Simulation summary

Q: What does r2SCAN give for a (010) slab of Ni₂Pd₃PtSi₃ in Amm2, #38 (film thickness 21.1 Å) (remark: doubtful: it includes the strain energy of another functional's geometry)?
A: The surface energy is 1.99 J/m².

Task: estimate the PBE result for a (11-20) slab of ordered In₀.₅Ga₀.₅As₀.₅Sb₀.₅ in R3m, #160 (film thickness 8.8 Å).
Answer: surface energy 0.29 J/m²

Q: What does PET-OMat-S (machine-learned potential) give for a (11-20) slab of MnSb in P6₃/mmc, #194 (film thickness 4.0 Å)?
A: The surface energy is 0.74 J/m².

Task: estimate the r2SCAN result for a (10-10) slab of MoVN₂ in P-3m1, #164 (film thickness 7.2 Å) (remark: doubtful: it includes the strain energy of another functional's geometry).
Answer: surface energy 2.37 J/m²

Task: estimate the PBE result for a (111) slab of SnTl₂Cl₆ in Fm-3m, #225 (film thickness 11.9 Å).
Answer: surface energy 0.02 J/m²

Q: What does MACE-MPA-0 (machine-learned potential) give for the (11-20) surface of HgZnTe2 in R3m (6.7 Å film)?
A: The surface energy is 0.13 J/m².

Q: What does rigid-ion Morse (force field) give for a (110) slab of zircon (ZrSiO₄) (film thickness 7.0 Å)?
A: The surface energy is 2.28 J/m².

Q: What does LDA give for a (11-20) slab of AlB2-type NbB₂ in P6/mmm, #191 (film thickness 10.8 Å) (remark: doubtful: it includes the strain energy of another functional's geometry)?
A: The surface energy is 3.18 J/m².

Q: What does SevenNet-l3i5 (machine-learned potential) give for the (100) surface of CdO in P42/mnm (9.2 Å film)?
A: The surface energy is 0.47 J/m².
Experiment gives CdO (Fm-3m) a mean surface energy of 0.5 J/m² (rough surface enthalpy from heat of dissolution of powder, heat of solution calorimetry).

Task: estimate the PBEsol+D3(BJ) result for a (11-20) slab of ordered AlP₀.₅As₀.₅ in R3m, #160 (film thickness 9.9 Å) (remark: doubtful: it includes the strain energy of another functional's geometry).
Answer: surface energy 1.15 J/m²

Q: What does PBE give for a (010) slab of Si₂GeN₄ in P2₁/m, #11 (film thickness 6.0 Å)?
A: The surface energy is 2.27 J/m².

Q: What does PET-OMat-S (machine-learned potential) give for a (110) slab of half-Heusler BiCoZr (film thickness 6.6 Å)?
A: The surface energy is 1.39 J/m².